Calculated properties

compound  symmetry  theory  result
Mg2TaVO6  R3, rhombohedral  r2SCAN+U shifted to the HSE06 gap  refractive index perpendicular to the c axis at 589 nm 2.05; real part of the refractive index for E ∥ c at 589 nm 2.03
In2VTe4  P-3m1, trigonal  hybrid DFT (HSE06)  computed minimum vertical gap between the valence and conduction bands 1.13 eV; bandgap calculated with spin–orbit coupling (SOC) 1.12 eV
C3H12Li2N6O7S  C2/c, monoclinic  r2SCAN+rVV10  VB1–VB2 splitting 0.00 eV
Sr2Pd3AgSb4  P-4m2, tetragonal  DFT (r2SCAN)  Im ε_inter at ħω = 0.5 eV 68; Im ε_inter at ħω = 0.75 eV 44; Im ε_inter at ħω = 1 eV 32; Im ε_inter at ħω = 1.25 eV 22; Im ε_inter at ħω = 1.5 eV 12; Im ε_inter at ħω = 2 eV 6.2
Nb3Co8Pt  P3m1, trigonal  DFT (r2SCAN)  platinum site moment 0.13 μB
Y3NiPd2  P4/mmm, tetragonal  DFT (r2SCAN)  yttrium 4d occupation number per atom 2.1; occupied Y 4d band center relative to the Fermi level -2.33 eV; nickel 3d occupation number per atom 8.9; occupied Ni 3d band center relative to the Fermi level -1.73 eV; palladium 4d occupation number per atom 9.3; occupied Pd 4d band center relative to the Fermi level -3.47 eV
antiperovskite La3InC  -  DFT (r2SCAN)  plasma frequency 2.01 eV; root-mean-square Fermi velocity 2.89 ×10⁵ m/s; ρ·λ 38.6 ×10⁻¹⁶ Ω m²
Na3Li2TcO6  C2/m, monoclinic  DFT (r2SCAN)  Bader partial charge averaged over Na sites 0.87 e; Bader partial charge averaged over Li sites 0.91 e; Bader partial charge averaged over Tc sites 2.73 e; Bader partial charge averaged over O sites -1.19 e
AuSbAs  P213  DFT (r2SCAN)  arsenic 4s occupation number per atom 1.8; occupied As 4s band center relative to the Fermi level -11.00 eV; arsenic 4p occupation number per atom 3.6; occupied As 4p band center relative to the Fermi level -3.47 eV
Rb3ScBi2  Ibam, orthorhombic  r2SCAN+rVV10  VB1–VB2 splitting 0.52 eV
MgIr2Zn6  R-3m, rhombohedral  DFT (r2SCAN)  Fermi-level DOS including spin-orbit effects 0.28 per eV per atom; E_coh (SOC) 2.80 eV atom⁻¹
MnV(PO4)2F2  P-1, triclinic  r2SCAN+U  mean-field ordering temperature 21 K; ΘCW 7.6 K; spin-wave bandwidth 4.6 meV; maximum spin-wave velocity 1.2 km s⁻¹